Simulation summary

Formula & Space group & System & Method & Remark & Result \\
\hline
intermetallic YCuZnAl$_2$ & I4mm & Al$_{\mathrm{Y}}^{0}$ defect, 25-atom simulation cell & r²SCAN & doubtful: the average over energy may be far from the value at the Fermi level itself, and can even change the other way & density of states within about 0.4 eV of the Fermi energy 0.335 states/eV per atom \\
tantalum vanadium boride Ta$_3$VB$_4$ & Cm & - & PBEsol & - & density of states within about 0.4 eV of the Fermi energy 0.260 states/eV per atom; energy of mixing ΔE$_{mix}$ (reference states: TaB and VB, both in space group Cmcm) 35.31 meV/atom \\
intermetallic Ba$_4$MgIn & P4/mmm & V$_{\mathrm{Ba}}^{0}$ defect (4-fold site), 24-atom simulation cell & r²SCAN & - & density of states within about 0.4 eV of the Fermi energy 1.062 states/eV per atom \\
Ti$_3$ZnCN & P-3m1 & - & HISS & - & density of states within about 0.4 eV of the Fermi energy 0.294 states/eV per atom \\
LaNiGeN & P4/nmm & - & LDA & - & density of states within about 0.4 eV of the Fermi energy 0.451 states/eV per atom \\
CuPS & Pnma & C$_{\mathrm{P}}$ defect, substituted fraction x = 1/8 & HSE06 & - & density of states within about 0.4 eV of the Fermi energy 0.149 states/eV per atom \\
Hf2AgCu & P4mm & Ni substituting for Ag, 1 in 8 & HSE03 & - & density of states within about 0.4 eV of the Fermi energy 0.460 states/eV per atom \\
intermetallic La$_3$Pt$_3$InSn$_2$ & Amm2 & - & BEEF-vdW & - & density of states within about 0.4 eV of the Fermi energy 0.477 states/eV per atom \\
intermetallic LaScAl$_2$ & Fm-3m & - & BLYP & - & density of states within about 0.4 eV of the Fermi energy 0.542 states/eV per atom \\
MgTi2O4 & R3m & - & r2SCAN+D3(BJ) & - & density of states within about 0.4 eV of the Fermi energy 0.409 states/eV per atom \\
intermetallic V$_5$Mo$_4$ & I4/mmm & - & HSE06 & - & density of states within about 0.4 eV of the Fermi energy 0.818 states/eV per atom \\
barium indium antimonide BaIn$_4$Sb$_2$ & C2/m & V$_{\mathrm{In}}^{0}$ defect (6-fold site), 28-atom simulation cell & r²SCAN & doubtful: the average over energy may be far from the value at the Fermi level itself, and can even change the other way & density of states within about 0.4 eV of the Fermi energy 0.361 states/eV per atom \\
zirconium titanium nitride Zr$_5$TiN$_6$ & C2/m & Hf$_{\mathrm{Zr}}$ defect (site 1 of 3), substituted fraction x = 1/15 & r²SCAN & - & density of states within about 0.4 eV of the Fermi energy 0.372 states/eV per atom \\
magnesium boride MgB & R-3m & V$_{\mathrm{B}}^{0}$ defect, 52-atom simulation cell & r²SCAN & - & density of states within about 0.4 eV of the Fermi energy 0.189 states/eV per atom \\
Sr2IrGe & Amm2 & neutral Ir interstitial, 32-atom cell & HSE06 & - & density of states within about 0.4 eV of the Fermi energy 0.448 states/eV per atom \\
YGa5Al & P4/mmm & - & PBEsol & - & density of states within about 0.4 eV of the Fermi energy 0.384 states/eV per atom \\
Ir3Rh & C2/m & - & r²SCAN & - & density of states within about 0.4 eV of the Fermi energy 1.002 states/eV per atom \\
tantalum titanium vanadium carbide Ta$_3$TiVC$_5$ & I4mm & - & EV93 & - & density of states within about 0.4 eV of the Fermi energy 0.395 states/eV per atom \\
TaVSi$_2$As$_2$ & P4mm & - & r²SCAN & - & density of states within about 0.4 eV of the Fermi energy 0.243 states/eV per atom \\
hafnium zirconium carbide HfZrC & P3m1 & V$_{\mathrm{Hf}}^{0}$ defect, 27-atom simulation cell & rev-vdW-DF2 & - & density of states within about 0.4 eV of the Fermi energy 0.793 states/eV per atom \\
tantalum niobium molybdenum selenide Ta$_2$NbMoSe$_8$ & Imm2 & - & LDA & - & density of states within about 0.4 eV of the Fermi energy 0.627 states/eV per atom \\
Sc2RhPd & P4/mmm & Li substituting for Pd, 1 in 8 & r²SCAN & - & density of states within about 0.4 eV of the Fermi energy 0.559 states/eV per atom \\
Zr$_2$PtPdCu$_2$In$_2$ & P-4m2 & Zr$_{\mathrm{Pd}}^{0}$ defect, 32-atom simulation cell & r2SCAN+SOC & - & density of states within about 0.4 eV of the Fermi energy 0.518 states/eV per atom \\
LaYPS & R3m & neutral Y interstitial, 52-atom cell & r²SCAN & - & density of states within about 0.4 eV of the Fermi energy 0.383 states/eV per atom \\
Pd$_3$Nb$_6$S$_{17}$Br & Cm & - & HSE06+D3(BJ) & - & density of states within about 0.4 eV of the Fermi energy 0.123 states/eV per atom \\
iron silicide Fe$_2$Si & P-3m1 & Al$_{\mathrm{Fe}}$ defect (next to 3 Fe and 5 Si), substituted fraction x = 1/24 & r²SCAN & - & density of states within about 0.4 eV of the Fermi energy 0.455 states/eV per atom; spin polarisation of the electronic states near the Fermi level 33.69 %; net magnetic moment of the simulation cell (spin only) 25.22 μB; largest on-site spin moment 2.826 μB \\
CaCu4As2 & P42/mnm & - & HSE06 & - & density of states within about 0.4 eV of the Fermi energy 0.120 states/eV per atom \\
manganese cobalt germanide Mn$_2$CoGe & P4/mmm & N$_{\mathrm{i}}^{0}$ defect, 32-atom simulation cell & PBEsol & - & density of states within about 0.4 eV of the Fermi energy 0.874 states/eV per atom; spin polarisation of the electronic states near the Fermi level -12.65 %; net magnetic moment of the simulation cell (spin only) 36.46 μB; largest on-site spin moment 2.198 μB \\
Pb2TiNbO6 & P4/mmm & - & HSE12 & - & density of states within about 0.4 eV of the Fermi energy 0.213 states/eV per atom \\
W$_2$Mo$_2$NbCrC$_6$ & Cm & - & HSE06 & - & density of states within about 0.4 eV of the Fermi energy 0.243 states/eV per atom \\
χ-WCo$_3$ & - & Mg$_{\mathrm{W}}$ defect, substituted fraction x = 1/6 & PBEsol & - & density of states within about 0.4 eV of the Fermi energy 1.039 states/eV per atom; net magnetic moment of the simulation cell (spin only) 0.000 μB; largest on-site spin moment 0.000 μB \\
PdIn & P6/mmm & Mg substituting for In (site 2 of 2), 1 in 18 & HSE12s & - & density of states within about 0.4 eV of the Fermi energy 0.353 states/eV per atom \\